We ran DFT (r2SCAN) on Ar at the Σ7 (321)/[-111] symmetric tilt GB in bcc Mo (substituting for Mo 1.8 Å from the boundary plane, one solute atom per 0.93 nm²) (remark: this method missed its lab check) and found that its dopant or impurity segregation energy, bulk Mo substitutional site as zero (negative if trapped) is -1.50 eV.